Simulation summary

- CoSi2 in Fm-3m, cubic, Os_{Si}: PBEsol on r2SCAN geometries (remark: not checked against measurements) solution energy (against bulk Os and bulk Si) 1.24 eV
- ScF3 bulk in Pm-3m, etch reaction ScF3(s) + 3 CH3COOH(g) → Sc(CH3COO)3(g) + 3 HF(g): rev-vdW-DF2//r2SCAN+rVV10 (remark: only r2SCAN+rVV10 has a lab check's verdict) overall reaction energy per atom removed 2.91 eV
- conversion of adsorbed CH3CH(CH3)OH to adsorbed CH3C(CH3)OH plus adsorbed hydrogen on Ru(0001) covered beforehand by 1.3 hfac per nm², 1.59 nm² cell, hfac: hexafluoroacetylacetonate: harmonic transition-state theory on RPBE//rev-vdW-DF2 (remark: any barrier to entering the layer is left out; may be too fast, as any rise to the separated fragments isn't counted) log10 of the reaction probability per collision from the gas (300 °C, if the layer doesn't block it) -12.8
- ligand-exchange pathway from RuF5 + Al(C2H5)3 to Ru(C2H5)F4 + Al(C2H5)2F in the gas phase: PBE0-D3(BJ)//ωB97X-D3(BJ) (remark: not checked against measurements; DFT didn't confirm the whole path; spin-contaminated; part of the path wasn't followed, so the barrier may be higher) transition-state enthalpy at 298 K (relative to the separated reactants, quartet path) -221.7 kJ/mol
- amorphous In-Ga-Zn oxide (In:Ga:Zn = 1:3:6), Zn atom (bonded to 4 O; 3.42 Å from the defect) (the lower in coupling of 2 such) at an O vacancy with one H 2.5 Å away (charge -1; as H on metal; the missing O was bonded to 1 Ga and 2 Zn; the metals nearest to the vacant site are Zn at 1.3 Å, Ga at 1.7 Å, Ga at 2.8 Å, Zn at 2.9 Å and Zn at 3.4 Å): HSE06 on r2SCAN geometries (remark: such values missed their lab check; a learned potential made the glass; metals trap two of the electrons, and in HSE06 such forms are almost never as stable as charge +1) quadrupole coupling C_Q of ⁶⁷Zn 19.0 MHz
- low-cristobalite SiO2(101) (single-silanol coverage: 4.9 nm⁻²), band of the antisymmetric C-H stretch of CH3 bonded to Si (4 modes per cell) at the reacting site after the step O-H* + SiMe3(NC4H8) → O-SiMe2(NC4H8)* + CH4, A_cell = 1.6 nm²: rev-vdW-DF2 (remark: the product may have lower forms) mean length of the stretching bonds 1.103 Å
- amorphous Ga-Zn mixed oxide with a molar Ga-to-Zn ratio of 1:1, O atom (bonded to 3 Ga; 3.76 Å from the defect) at an O vacancy holding one H (charge +1; as H on metal; the missing O was bonded to 1 Ga and 2 Zn; nearest metals Zn at 2.0 Å, Ga at 2.1 Å, Zn at 2.3 Å, Ga at 2.9 Å and Ga at 3.2 Å): DFT-r2SCAN (remark: not checked against measurements; a learned potential made the glass; without the cell's charged background, about 0.2 eV higher per unit of positive charge; with the core hole its sign may differ) initial-state O 1s binding-energy shift (relative to its element's mean in the defect-free film) -0.26 eV, initial-state O 1s binding-energy shift (relative to the same atom without the defect) -0.04 eV
- amorphous SiOCN with 11% H (modelled as Si40O40N18C10H14), reaction Si-O + HBr → Si-Br + H-O of one molecule with one Si-O bond, at one 1.63 Å bond picked for a low transition state, with the attacked Si bonded to 4 O, and the leaving O to 2 Si at an angle of 156° to the bond: r2SCAN+rVV10 (remark: barely checked against measurements; the glass is a bond-switching model; probably about 0.2 eV too low, to judge by coupled cluster on molecules) transition-state energy (relative to the free gas and the empty glass) 0.46 eV, activation barrier (from the molecule's lowest state beside the bond) 1.05 eV
- InP, Ag_{In}, overall spin moment 1 μB when the defect charge is -1, 0 μB when it is -2: DFT-HSE06 (remark: such energies were too low in their lab check) vertical emission energy if radiative (electron capture at charge -1) 0.57 eV, vertical photoionization energy (electron release from charge -2) 0.83 eV, vertical emission energy if radiative (hole capture at charge -2) 0.52 eV, vertical photoionization energy (hole release from charge -1) 0.77 eV
- alpha-Al2O3 in R-3c, rhombohedral, (Hf_{Al}–V_{O}) defect complex, -1 charge state, S = 1, near-C1 symmetry: DD-PBE0 on HSE06 geometries (remark: the ground state is unsure) net spin on all the Al atoms 0.52 electrons, net spin on all the Hf atoms 0.98 electrons, net spin on all the O atoms 0.50 electrons
- Si2N2O on Si(001), Si atom (bonded to 3 O at 1.63 to 1.66 Å and 1 Si at 2.47 Å; 1.4 Å from the defect's centre; 1.3 Å into the amorphous Si2N2O from the interface) at an O vacancy (charge 0; 0.1 Å into the Si from the interface) in a stack: PBEsol ΔSCF on HSE06 geometries (remark: atoms' shifts narrowly missed their lab check; one small model of the interface; the frozen core made Si's shifts 12% too large in test molecules) core-level Si 2p binding-energy shift (relative to the same atom without the defect) -0.77 eV, initial-state part of the Si 2p shift (relative to the same atom without the defect) -0.01 eV, final-state (screening) part of the Si 2p shift (relative to the same atom without the defect) -0.76 eV
- gas-phase reaction CH3CH2NH2 → C2H4 + NH3: RPBE//PBE0-D3(BJ) (remark: the same calculation in ωB97M-V missed its lab check on main-group barriers) activation enthalpy at 298 K (one step) 254.5 kJ/mol
- Si2N2O, recoiling N atom, sinoite structure, axes c < b < a, bonded to 3 Si, 200-atom cell at 0 K, kicked about 3° off the line of one of its bonds, towards that neighbour, 3° from pointing at a bonded neighbour, 167° from the c axis, on a line that passes 0.1 Å from the Si atom 1.7 Å ahead, one trajectory after a recoil of 74 eV: RPBE on r2SCAN geometries (remark: not checked against measurements) energy stored in the relaxed damage 8.55 eV
- GaSb in F-43m, Si on Ga's site at the Ga core of the 90° Shockley partial, Burgers vector 1/6⟨112⟩, line along ⟨110⟩, glide plane (111), core structure: glide set, with the double-period reconstruction, one defect per 17.3 Å of line: dielectric-dependent r2SCAN hybrid on r2SCAN geometries (remark: the same calculation in r2SCAN missed its lab check in Si; includes the potential of a charged line, which depends on the cell; an electronic state is unsure) binding energy to the dislocation (positive if they attract, charge +1) 0.57 eV
- the gas-phase dissociative ionization e⁻ + TiCl4(PH3) → TiCl3(PH3) + Cl⁺ + 2 e⁻: CCSD(T)//ωB97X-D3(BJ) (remark: not checked against measurements; some of this molecule's thresholds have a large triples correction) thermochemical threshold energy at 0 K 16.31 eV
- Ti2AlN in P63/mmc, hexagonal, Ag hopping between interstitial positions: PBEsol on r2SCAN geometries (remark: not checked against measurements) migration barrier (within the (001) plane) 0.20 eV, upper bound on the migration barrier (in all three dimensions) 9.94 eV, solution energy at the highest saddle (against bulk Ag) 2.59 eV